DFT results

compound & case & theory & remark & result \\
\hline
amorphous In-Ga-Zn oxide (In:Ga:Zn = 1:3:6) & Zn atom (bonded to 4 O; 3.46 Å from the defect) at an O vacancy (charge 0; the missing O was bonded to 1 Ga and 3 Zn; nearest metals Ga at 1.4 Å, Zn at 1.7 Å, Zn at 1.8 Å, Zn at 2.5 Å and Zn at 3.5 Å) & HSE06 on r²SCAN geometries & such values missed their lab check; a learned potential made the glass & ⁶⁷Zn quadrupolar coupling constant C_Q 18.9 MHz \\
nitrided SiO$_2$/Si$_{0.75}$Ge$_{0.25}$(110) (strained to Si) interfacial N dangling bond backed by two Si & 0.3 Å into the amorphous SiO2 from interface 2, total charge 0, reaction: N-H + H′2 → N-H′ + HH′ & HSE06 hybrid DFT & one path at one site in one model; this method missed its lab check & forward reaction barrier 3.19 eV; backward barrier 3.19 eV; energy of reaction (final minus initial state) 0.00 eV \\